DFT results

## V3Mn2Ru(203) slab (space group P4/mmm)
r²SCAN results
WF: 3.99 eV

## Hf2O (space group Pnnm), (101) surface
r²SCAN results
WF: 3.47 eV

## ZrNi4Ge2(201) slab (space group P42/mnm), no spin
r²SCAN results
WF: 4.53 eV

## Pd2Se3(0001) slab (space group R-3m)
r²SCAN+rVV10 results
WF: 5.46 eV

## LaPt3(111) slab (space group Pm-3m)
r²SCAN results
WF: 3.73 eV

## Zr5Hg3(411) slab (space group I4/mcm)
r²SCAN results
WF: 3.87 eV

## TbAl4 (space group Imma), (121) surface
r²SCAN results
WF: 4.08 eV

## dizirconium silicide(103) slab (space group I4/mcm)
r²SCAN results
WF: 3.59 eV

## NbRe(111) slab (space group Cmmm)
PBEsol results
WF: 4.60 eV

## Ti3PtC(010) slab (space group Cmcm)
r²SCAN results
WF: 4.00 eV

## Hf2Ti3Ge4(120) slab (space group Pnma)
r²SCAN results
WF: 4.01 eV

## HfTa2GeC2(10-10) slab (space group P63/mmc)
r²SCAN results
WF: 3.72 eV

## Ti2Co7(100) slab (space group Fmmm)
r²SCAN results
WF: 4.36 eV

## Zr3Cu2Zn(100) slab (space group Fd-3m)
r²SCAN results
WF: 4.17 eV

## Mo2RuB2(021) slab (space group Pnnm)
r²SCAN results
WF: 4.22 eV

## Ti3VMo(20-1) slab (space group C2/m)
r²SCAN results
WF: 4.24 eV